DFT results

[r2SCAN on HSE06 geometries] AlN, pair made of substitutional Li on the Al site and substitutional S on the N site, charge 0, spin 1/2, about Cs symmetry, nucleus: Li with 3 N at 1.88 to 2.21 Å and 1 S at 2.17 Å, part of the defect, 2.21 Å from the atom with the most spin: isotropic hyperfine constant a(⁷Li) = -6.47 MHz, ⁷Li dipolar hyperfine coupling T (A∥ = a_iso + 2T) = 3.16 MHz, ⁷Li quadrupole coupling constant (QCC) = 0.42 MHz, local spin population from Voronoi analysis = 0.026 electrons
[DD-PBE0 on HSE06 geometries] InGaZnO4 in P2/m, Li on Zn's site next to Mg on Zn's site, Ga and Zn ordered in rows, charge +1, spin 1, about Cs symmetry, nucleus: Li with 4 O at 1.92 to 1.99 Å, part of the defect, 1.99 Å from the atom with the most spin: isotropic hyperfine constant a(⁷Li) = -3.33 MHz, ⁷Li dipolar hyperfine coupling T (A∥ = a_iso + 2T) = 1.26 MHz, ⁷Li quadrupole coupling constant (QCC) = -0.16 MHz, local spin population from Voronoi analysis = -0.009 electrons